Task: estimate the r2SCAN+rVV10 result for Cs2Cu2HgCl6 (C2/m).
Answer: electron mass (along b) 0.22 m_e, electron mass (at 13° from the normal to the ab plane) 0.33 m_e and electron mass (at 13° from a) 0.40 m_e

Q: What does r2SCAN give for SrPtGeSi (Cmcm)?
A: The mean Bader basin volume (Sr) is 18.1 Å³, the mean Bader basin volume (Pt) is 25.9 Å³, the mean Bader basin volume (Ge) is 25.8 Å³ and the mean Bader basin volume (Si) is 13.0 Å³.

Task: estimate the r2SCAN result for Li2RaZn2Ge2 (R-3m).
Answer: theoretical band gap with spin-orbit coupling 0.00 eV

Q: What does r2SCAN give for Mg4NF5 (C2/m)?
A: The electron density of states mass is 0.47 m_e, the effective density of conduction states at 300 K is 8.1e+18 per cm³, the distance to the next conduction band is 3.23 eV, the hole mass is 1.1 m_e, the hole density of states mass is 8.7 m_e and the effective density of valence states at 300 K is 6.4e+20 per cm³.

Task: estimate the r2SCAN+rVV10 result for KLaHgBr6 (P-31c).
Answer: nearest neighbours (Hg–Br) 2.82 Å, nearest neighbours (La–Br) 2.95 Å and nearest neighbours (K–Br) 3.23 Å

Q: What does r2SCAN+rVV10 give for SrAg3Sb2 (C2/m)?
A: The absorption of a small sphere in water (400 to 700 nm) is 11 μm²/μm³ and the absorption of a small sphere in water (700 to 1350 nm) is 5.0 μm²/μm³.

Q: What does r2SCAN+rVV10 give for C17H12ClNO5 (P-1)?
A: The formation energy is -0.27 eV per atom.

Q: What does r2SCAN give for TlGdCu2F8 (I422)?
A: The magnetisation is 0.60 T.

Task: estimate the r2SCAN result for Au7GeBi2 (P-4m2).
Answer: mean Bader charge (Au) -0.27 e, mean Bader charge (Ge) 0.46 e and mean Bader charge (Bi) 0.72 e

Task: estimate the r2SCAN result for Y6Zn2Sn (Immm).
Answer: magnetic moment 0.00 μB per atom

Q: What does r2SCAN give for V5Mn4Fe (P4/mmm)?
A: The elastic constant (C11) is 198 GPa, the elastic constant (C12) is 40.9 GPa, the elastic constant (C13) is 45.3 GPa, the elastic constant (C33) is 208 GPa, the elastic constant (C44) is 86.6 GPa and the elastic constant (C66) is 85.3 GPa.

Q: What does r2SCAN give for Hf9Ni11 (I4/m)?
A: The electrons per atom (filled shells, Hf 5d) is 3.2, the band centre from the Fermi level (filled shells, Hf 5d) is -2.76 eV, the electrons per atom (filled shells, Ni 3d) is 8.8 and the band centre from the Fermi level (filled shells, Ni 3d) is -2.36 eV.